crystal	case	functional	remark	result
a-Ga2O3	O atom (bonded to 3 Ga; 3.76 Å from the defect) at an O vacancy holding one H (charge +1; as H on metal; the missing O was bonded to 3 Ga; nearest metals Ga at 1.8 Å, Ga at 2.2 Å, Ga at 2.3 Å, Ga at 3.1 Å and Ga at 3.6 Å)	LAK on r2SCAN geometries	such values missed their lab check; a learned potential made the glass	¹⁷O NMR quadrupolar coupling parameter C_Q 4.77 MHz
Si(111):F with a single F on every topmost Si atom	Cl atom (in Cl3Zr; bonded to Zr; one of 3 alike) of reacted ZrCl4 (split into Cl3FZr (with F from the slab, on F) and Cl (on Si)), coverage 0.87 per nm²	r2SCAN on r2SCAN+rVV10 geometries	an idealized termination; other products may be lower	ground-state partial charge on Cl from Bader analysis -0.57 e; Cl Bader charge (core-hole state, incl. hole charge) 0.12 e; core-hole-induced increase in the adsorbate's Bader electron count (overestimates CT) 0.14
the reaction cyclo[CH2CH2CH2CHCH]* → cyclo[CH2CH2CHCHCH]* + H* on Rh(100)	-	rev-vdW-DF2	this method missed its lab check	activation energy (Ea) relative to the adsorbed reactant state 0.27 eV; saddle-point energy with respect to the gaseous reactant -1.32 eV
an O dangling bond (backed by one Si) near the interface of amorphous SiO2 on monolayer MoS2	1.6 Å into the amorphous SiO2 from interface 1, total charge 0, reaction: O-H + H′2 → O-H′ + HH′	r2SCAN+rVV10	one path at one site in one model; the same calculation in HSE06 missed its lab check	E_rel of the initial state (ref. charge-neutral passivated site alone and free H2) -0.11 eV; saddle-point energy measured from the neutral passivated site and a gas-phase H2 molecule at infinite separation 1.87 eV; energy of the final state with respect to the neutral passivated site alone and a free H2 molecule -0.11 eV